- La2 Rh3 Sb4 Zn1 (P-4m2, #115): r²SCAN V/N 22.1 Å³ per atom
- Ca2 Co1 Ru3 Si4 (P-4m2, #115): r²SCAN Ca 3d partial density of states at the Fermi level per eV per Ca atom 0.41, Co 3d partial density of states at the Fermi level per eV per Co atom 0.59, Ru 4d partial density of states at the Fermi level per eV per Ru atom 0.69, Si 3p partial density of states at the Fermi level per eV per Si atom 0.24
- Au1 Ga4 Ge3 Sr2 (P-4m2, #115): r²SCAN interband imaginary permittivity ε″ at 0.5 eV 82, interband imaginary permittivity ε″ at 0.75 eV 31, interband imaginary permittivity ε″ at 1 eV 26, interband imaginary permittivity ε″ at 1.25 eV 23, interband imaginary permittivity ε″ at 1.5 eV 22, interband imaginary permittivity ε″ at 2 eV 26
- H1 O3 Po1 Rb1 (P-1, #2): r²SCAN mean Rb Bader volume 26.1 Å3, mean Po Bader volume 20.0 Å3, mean O Bader volume 17.5 Å3, mean H Bader volume 2.2 Å3
- Al2 Au8 Mg1 (C2/m, #12): r²SCAN perceptual lightness L* 88, a* value -1, b* value 6, C* 6
- Ba1 Ir1 Zr1 (P4/nmm, #129): r²SCAN real part of the dielectric constant at a wavelength of 633 nm 4.4, imaginary permittivity ε″ at 633 nm 9.1
- Zr4Te5Se (C2/m): r²SCAN+rVV10 average net Bader charge per Zr atom 1.63 e, average net Bader charge per Te atom -0.95 e, average net Bader charge per Se atom -1.73 e
- Ca4 N4 Ta1 (P-1, #2): r²SCAN shear modulus G 39.1 GPa, modulus of elasticity 103 GPa, Poisson's ratio (μ) 0.32, ρ 4.44 g/cm^3, inverse volume compressibility 91.3 GPa, elastic anisotropy (universal index) 3.0
- Cr4 O13 Si4 (P-1, #2): r²SCAN+U net spin moment 0.00 μ_B/atom
- Nb1 O6 Sb1 Ti1 (P-1, #2): r²SCAN shifted to the HSE06 gap photon energy hν at the 1 per micron onset of direct absorption 3.47 eV, calculated absorption onset energy minus bandgap 0.03 eV, photon energy hν at the 10 per micron onset of direct absorption 3.95 eV, α_direct at λ = 589 nm 0.00 per μm, η_max of an ideal 0.5 μm thick solar cell (direct transitions only) 1.4 %
- La2MnPt3Sb4 (P-4m2): r²SCAN n(La 5d) per atom summed over filled states 2.1, La 5d-band center vs. E_F (occupied states) -2.88 eV, n(La 4f) per atom summed over filled states 0.2, La 4f-band center vs. E_F (occupied states) -1.83 eV, n(Mn 3d) per atom summed over filled states 5.6, Mn 3d-band center vs. E_F (occupied states) -3.36 eV
- Fe1 Ru1 Sb4 (P2/m, #10): r²SCAN stiffness matrix element C44 48.4 GPa, stiffness matrix element C55 110 GPa, stiffness matrix element C66 87.3 GPa, stiffness matrix element C15 -4.6 GPa, stiffness matrix element C25 -1.5 GPa, stiffness matrix element C35 3.1 GPa